| compound | case | theory | remark | result |
|---|---|---|---|---|
| amorphous SiO2 with 4.1 OH per nm² | C atom (bonded to 3 H and C; C-C 1.53 Å; one of 2 alike) of intact adsorbed Hf(NEtMe)4, coverage 0.69 per nm² | HSE06 ΔSCF on r²SCAN+rVV10 geometries | not checked against measurements; one small patch, and a learned potential made the glass; the surface is metastable, as it has a lower form; at best metastable, as a reacted form is lower | C 1s photoelectron peak shift on the binding-energy scale, taking C bonded to 3 H and one C in vapor-phase TEMAH as zero 0.31 eV |
| clean Ru(0001) surface | C atom (bonded to 2 H, N and C) of intact adsorbed BuNH2, adsorbed at a surface density of 0.99 × 10¹⁴ per cm² | RPBE ΔSCF on r²SCAN+rVV10 geometries | not checked against measurements | core-level C 1s binding-energy shift (relative to C bonded to 2 H, N and C in gaseous BuNH2, after adding the adsorbate-free surface's work function) -0.46 eV |